First-principles data

According to r2SCAN+rVV10, RbSrZnBr5 (C2/c) has a splitting of the top two valence bands of 0.01 eV.

According to r²SCAN, O4PbRbSb (P21/m, No. 11) has a splitting of the top two valence bands of 0.00 eV.

According to r2SCAN+rVV10, Cl6DyFr2K (Fm-3m, No. 225) has a splitting of the top two valence bands of 0.00 eV.

At the r2SCAN+rVV10 level, BiCsGeI6 (P312, No. 149) shows a splitting of the top two valence bands of 0.39 eV.

According to r²SCAN, CaCr2O8Pb (P-3m1, No. 164) has a splitting of the top two valence bands of 0.37 eV.

At the r²SCAN level, C2LaLiN4 (P21/m, No. 11) shows a splitting of the top two valence bands of 0.12 eV.

According to r²SCAN, CsSrF3 (cesium strontium fluoride) (R-3c, No. 167) has a splitting of the top two valence bands of 0.00 eV.

At the r2SCAN+rVV10 level, Bi2PbSe4 (R-3m, No. 166) shows a splitting of the top two valence bands of 0.60 eV.

According to r2SCAN+rVV10, C19H17ClO (P21) has a splitting of the top two valence bands of 0.00 eV.

According to r2SCAN+rVV10, Cd(OH)2 (P-3m1) has a splitting of the top two valence bands of 0.00 eV.

At the r²SCAN level, Li3Na5O14Ti5 (P1, No. 1) shows a splitting of the top two valence bands of 0.02 eV.

According to r2SCAN+rVV10, As4GeTe7 (P-3m1, No. 164) has a splitting of the top two valence bands of 0.23 eV.